Computed values

When one impact of a neutral 6.8 eV Xe atom on bare Pt(111) (incident at 30° from the normal, on a line that passes 0.85 Å from Pt at the top and 1.93 Å from Pt at the top, slab at 0 K, depths below the host's highest atom, negative above it) is calculated with r2SCAN molecular dynamics (remark: one trajectory, not a mean), the kinetic energy of the impinging particle at a simulation time of 160.5 fs is 2.16 eV, the kinetic energy of the impinging particle at a simulation time of 196.5 fs is 2.58 eV, the kinetic energy of the impinging particle at a simulation time of 232.5 fs is 2.62 eV, the kinetic energy of the impinging particle at a simulation time of 268.5 fs is 2.57 eV and the kinetic energy of the impinging particle at a simulation time of 304.5 fs is 2.53 eV.

When one impact of a neutral 25 eV Ar atom on initially clean buckled-dimer Si(100)-p(2×2) with 10.2 Cl atoms added per nm² (incident along the normal, aimed at a point 0.1 Å from the middle of the widest gap between the top atoms, on a line that passes 0.29 Å from Cl 1.1 Å below the top and 0.60 Å from Si 3.0 Å below the top, slab at 0 K, depths below the host's highest atom, negative above it) is calculated with r2SCAN molecular dynamics (remark: one trajectory, not a mean), the kinetic energy of the impinging particle at a simulation time of 1.2 fs is 25.01 eV, the kinetic energy of the impinging particle at a simulation time of 7.1 fs is 24.93 eV, the kinetic energy of the impinging particle at a simulation time of 13.1 fs is 23.84 eV, the kinetic energy of the impinging particle at a simulation time of 19.4 fs is 16.99 eV, the kinetic energy of the impinging particle at a simulation time of 24.2 fs is 7.04 eV and the kinetic energy of the impinging particle at a simulation time of 34.3 fs is 0.99 eV.

When one impact of a neutral 15 eV He atom on clean (100)-oriented tungsten surface (incident at 90° to the surface plane, undeflected path 1.27 and 1.01 Å from W atoms at the top and 1.5 Å below it, respectively, target temperature 0 K, depth increasing inward from the highest host atom) is calculated with r2SCAN molecular dynamics (remark: one trajectory, not a mean), the kinetic energy of the impinging particle at a simulation time of 0.5 fs is 14.96 eV, the kinetic energy of the impinging particle at a simulation time of 2.9 fs is 14.84 eV, the kinetic energy of the impinging particle at a simulation time of 5.3 fs is 14.55 eV, the kinetic energy of the impinging particle at a simulation time of 7.8 fs is 13.77 eV, the kinetic energy of the impinging particle at a simulation time of 10.4 fs is 10.82 eV and the kinetic energy of the impinging particle at a simulation time of 13.5 fs is 9.00 eV.

We ran r2SCAN molecular dynamics on one impact of a neutral 50 eV Ar atom on initially bare Cu(111), after adding 9.1 Cl per nm² (incident along the normal, aimed at a point 0.1 Å from the middle of the widest gap between the top atoms, on a line that passes 0.09 Å from Cu 0.5 Å below the top and 1.39 Å from Cu 2.5 Å below the top, slab at 0 K, depths below the host's highest atom, negative above it) (remark: the pseudopotentials make the closest collision's repulsion too high; one trajectory, not a mean) and found that its kinetic energy of the impinging particle at a simulation time of 31.4 fs is 4.19 eV, its kinetic energy of the impinging particle at a simulation time of 45.6 fs is 4.73 eV, its kinetic energy of the impinging particle at a simulation time of 59.4 fs is 4.90 eV, its kinetic energy of the impinging particle at a simulation time of 72.6 fs is 5.11 eV, its kinetic energy of the impinging particle at a simulation time of 85.7 fs is 5.22 eV and its kinetic energy of the impinging particle at a simulation time of 98.6 fs is 5.23 eV.

We ran r2SCAN molecular dynamics on one impact of a neutral 14 eV Ar atom on graphite(0001) slab (incidence angle 45° from the surface normal, impact parameters 2.00 and 1.01 Å to two top-layer C atoms, slab at 0 K, depth measured from the topmost host atom, positive inward) (remark: one trajectory, not a mean) and found that its kinetic energy of the impinging particle at a simulation time of 1.3 fs is 14.03 eV, its kinetic energy of the impinging particle at a simulation time of 9.2 fs is 13.95 eV, its kinetic energy of the impinging particle at a simulation time of 17.2 fs is 13.51 eV, its kinetic energy of the impinging particle at a simulation time of 25.3 fs is 12.02 eV, its kinetic energy of the impinging particle at a simulation time of 34.4 fs is 8.39 eV and its kinetic energy of the impinging particle at a simulation time of 38.6 fs is 6.80 eV.

When one impact of a neutral 25 eV Ar atom on bare monoclinic HfO2(-111) (incident along the normal, aimed at a point 0.1 Å from the highest atom, which is O, on a line that passes 0.10 Å from O at the top and 1.82 Å from Hf 0.9 Å below the top, slab at 0 K, depths below the host's highest atom, negative above it) is calculated with r2SCAN molecular dynamics (remark: one trajectory, not a mean), the kinetic energy of the impinging particle at a simulation time of 77.5 fs is 0.35 eV, the kinetic energy of the impinging particle at a simulation time of 117.6 fs is 0.43 eV, the kinetic energy of the impinging particle at a simulation time of 158.2 fs is 0.49 eV, the kinetic energy of the impinging particle at a simulation time of 197.2 fs is 0.49 eV and the kinetic energy of the impinging particle at a simulation time of 236.2 fs is 0.49 eV.

We ran r2SCAN molecular dynamics on one impact of a neutral 50 eV Ar atom on rearranged form of amorphous Si3N4 with NH2 and NH (incident along the normal, on a line that passes 1.12 Å from N 4.2 Å below the top and 0.41 Å from Si 5.2 Å below the top, slab at 0 K, depths below the host's highest atom, negative above it) (remark: one trajectory, not a mean; a learned potential made the glass) and found that its kinetic energy of the impinging particle at a simulation time of 0.8 fs is 50.01 eV, its kinetic energy of the impinging particle at a simulation time of 5 fs is 49.95 eV, its kinetic energy of the impinging particle at a simulation time of 9.2 fs is 49.74 eV, its kinetic energy of the impinging particle at a simulation time of 13.4 fs is 49.39 eV, its kinetic energy of the impinging particle at a simulation time of 17.6 fs is 49.00 eV and its kinetic energy of the impinging particle at a simulation time of 21.9 fs is 47.65 eV.

When one impact of a neutral 5 eV H atom on clean (110)-oriented molybdenum surface (incident at 90° to the surface plane, undeflected path 0.87 and 0.84 Å from Mo atoms at the top and 2.1 Å below it, respectively, target temperature 0 K, depth increasing inward from the highest host atom) is calculated with r2SCAN molecular dynamics (remark: the total energy wasn't well conserved; one trajectory, not a mean; leaves out the loss to the electrons, which may be larger), the kinetic energy of the impinging particle at a simulation time of 0.3 fs is 5.73 eV, the kinetic energy of the impinging particle at a simulation time of 2.1 fs is 6.85 eV, the kinetic energy of the impinging particle at a simulation time of 3.8 fs is 7.38 eV, the kinetic energy of the impinging particle at a simulation time of 5.6 fs is 4.23 eV, the kinetic energy of the impinging particle at a simulation time of 5.9 fs is 3.88 eV and the kinetic energy of the impinging particle at a simulation time of 7.7 fs is 6.74 eV.

We ran r2SCAN molecular dynamics on one impact of a neutral 25 eV H atom on MoS2 in the monolayer limit (normal incidence, impact parameters 1.44 and 1.89 Å to two top-layer S atoms, slab at 0 K, depth measured from the topmost host atom, positive inward) (remark: one trajectory, not a mean) and found that its kinetic energy of the impinging particle at a simulation time of 0.1 fs is 25.05 eV, its kinetic energy of the impinging particle at a simulation time of 1 fs is 25.08 eV, its kinetic energy of the impinging particle at a simulation time of 1.9 fs is 25.15 eV, its kinetic energy of the impinging particle at a simulation time of 2.9 fs is 25.22 eV, its kinetic energy of the impinging particle at a simulation time of 3.8 fs is 24.72 eV and its kinetic energy of the impinging particle at a simulation time of 4.7 fs is 24.46 eV.